Compound	Symmetry	Case	Theory	Remark	Result
AgCu2Al2	Cm	-	hybrid DFT (HSE06)	-	density of electronic states g(E) within roughly 0.2 eV on either side of the Fermi level 0.155 states/eV per atom
Al6ZnSr2	C2/m	at the lattice parameters of Ca2ZnAl6	DFT-PBEsol	-	density of electronic states g(E) within roughly 0.2 eV on either side of the Fermi level 0.361 states/eV per atom
γ-TiAl	P4/mmm	+1.2% shear strain between [001] and [110]	hybrid DFT (HSE06)	-	density of electronic states g(E) within roughly 0.2 eV on either side of the Fermi level 0.553 states/eV per atom; average Fermi velocity 5.435 10⁵ m/s; strain energy 0.926 meV atom⁻¹; shearing stress (τ) 1.540 GPa
Pd3Sc2Mg	P4/mmm	+3.6% [110] uniaxial strain, lateral dimensions fixed	DFT-PBEsol	doubtful	density of electronic states g(E) within roughly 0.2 eV on either side of the Fermi level 0.503 states/eV per atom
ZnNiLa2	Amm2	+3% biaxial strain parallel to (001), zero out-of-plane strain	DFT (r2SCAN)	-	density of electronic states g(E) within roughly 0.2 eV on either side of the Fermi level 0.905 states/eV per atom; average Fermi velocity 2.416 10⁵ m/s; strain energy 14.07 meV atom⁻¹; direction-averaged in-plane stress σip (positive for tension) 2.781 GPa
Cu3Rh	P-6m2	-	DFT (LDA)	-	density of electronic states g(E) within roughly 0.2 eV on either side of the Fermi level 0.679 states/eV per atom; average Fermi velocity 4.545 10⁵ m/s
1T-PdSe2	-	+2% [0001] uniaxial strain, lateral dimensions fixed	DFT-PBEsol	-	density of electronic states g(E) within roughly 0.2 eV on either side of the Fermi level 0.416 states/eV per atom; average Fermi velocity 5.716 10⁵ m/s; strain energy 1.793 meV atom⁻¹; applied uniaxial stress (σ > 0 for tension) 1.499 GPa
AlAuTi	P-6m2	-	GAM	-	density of electronic states g(E) within roughly 0.2 eV on either side of the Fermi level 0.806 states/eV per atom; average Fermi velocity 3.032 10⁵ m/s; Drude plasma energy ħω_p averaged over directions 3.704 eV; basal-plane Drude plasma energy ħω_p 2.670 eV; c-axis Drude plasma frequency 5.186 eV; ⟨ρλ⟩ (orientational average) 13.34 10⁻¹⁶ Ω m²
Si3C	R3m	-	DFT-PBEsol	-	density of electronic states g(E) within roughly 0.2 eV on either side of the Fermi level 0.224 states/eV per atom; average Fermi velocity 8.120 10⁵ m/s; Drude plasma energy ħω_p averaged over directions 5.429 eV; basal-plane Drude plasma energy ħω_p 5.648 eV; c-axis Drude plasma frequency 4.961 eV; ⟨ρλ⟩ (orientational average) 14.58 10⁻¹⁶ Ω m²
AlB3P2As2	P3m1	-2% (0001) biaxial strain	DFT (LDA)	-	density of electronic states g(E) within roughly 0.2 eV on either side of the Fermi level 0.275 states/eV per atom; strain energy 7.282 meV atom⁻¹; direction-averaged in-plane stress σip (positive for tension) -3.627 GPa
Ru2IrCuAl2	F222	-	vdW-DF-cx	-	density of electronic states g(E) within roughly 0.2 eV on either side of the Fermi level 0.868 states/eV per atom
TaSi	Cmcm	-	DFT-PBEsol	-	density of electronic states g(E) within roughly 0.2 eV on either side of the Fermi level 0.515 states/eV per atom
Ca2ZnNi2	Immm	+1.6% biaxial strain in the (100) plane, other dimensions held	DFT (r2SCAN)	-	density of electronic states g(E) within roughly 0.2 eV on either side of the Fermi level 0.504 states/eV per atom; strain energy 3.883 meV atom⁻¹; direction-averaged in-plane stress σip (positive for tension) 1.983 GPa
Hf2GeN	P63/mmc	+2.4% (0001) biaxial strain	DFT (r2SCAN)	-	density of electronic states g(E) within roughly 0.2 eV on either side of the Fermi level 0.397 states/eV per atom; direction-averaged in-plane stress σip (positive for tension) 5.125 GPa
W2Cr3Mo	Amm2	-	MS1	-	density of electronic states g(E) within roughly 0.2 eV on either side of the Fermi level 0.585 states/eV per atom
BaAuZn2Ga	I4mm	-	DFT-PBEsol	-	density of electronic states g(E) within roughly 0.2 eV on either side of the Fermi level 0.550 states/eV per atom; polycrystalline shear modulus in the Voigt-Reuss-Hill approximation 14.54 GPa; Young's modulus (Voigt–Reuss–Hill average) 40.49 GPa; single-crystal elastic constant C11 108.7 GPa; single-crystal elastic constant C12 22.86 GPa; single-crystal elastic constant C13 55.08 GPa
L12 TaRh3	Pm-3m	-1.2% uniaxial strain along [110]	hybrid DFT (HSE06)	-	density of electronic states g(E) within roughly 0.2 eV on either side of the Fermi level 0.333 states/eV per atom; average Fermi velocity 7.028 10⁵ m/s; strain energy 3.115 meV atom⁻¹; applied uniaxial stress (σ > 0 for tension) -5.847 GPa
CaPt2Ge2	I4/mmm	-	r2SCAN-L	-	density of electronic states g(E) within roughly 0.2 eV on either side of the Fermi level 0.497 states/eV per atom
AgPd3	Pm-3m	-0.75% (001) biaxial strain	MVS	-	density of electronic states g(E) within roughly 0.2 eV on either side of the Fermi level 1.008 states/eV per atom
CdY2La	P4/mmm	at the lattice parameters of LaY2In	hybrid DFT (HSE06)	-	density of electronic states g(E) within roughly 0.2 eV on either side of the Fermi level 0.962 states/eV per atom; average Fermi velocity 3.413 10⁵ m/s
PtTi2	I4/mmm	-	rMS-RPBEl	-	density of electronic states g(E) within roughly 0.2 eV on either side of the Fermi level 0.554 states/eV per atom; average Fermi velocity 5.084 10⁵ m/s
Ga2NiRhLa	I-4m2	-	rSCAN	-	density of electronic states g(E) within roughly 0.2 eV on either side of the Fermi level 0.677 states/eV per atom
Ni3Hf	Pm-3m	-	DFT-PBEsol	-	density of electronic states g(E) within roughly 0.2 eV on either side of the Fermi level 0.547 states/eV per atom; average Fermi velocity 1.430 10⁵ m/s; polycrystalline shear modulus in the Voigt-Reuss-Hill approximation 86.78 GPa; Young's modulus (Voigt–Reuss–Hill average) 227.6 GPa; single-crystal elastic constant C11 292.6 GPa; single-crystal elastic constant C12 155.1 GPa
Ni2HfLa	Amm2	-	DFT (r2SCAN)	-	density of electronic states g(E) within roughly 0.2 eV on either side of the Fermi level 0.722 states/eV per atom; average Fermi velocity 3.704 10⁵ m/s; Drude plasma energy ħω_p averaged over directions 4.106 eV; ⟨ρλ⟩ (orientational average) 12.57 10⁻¹⁶ Ω m²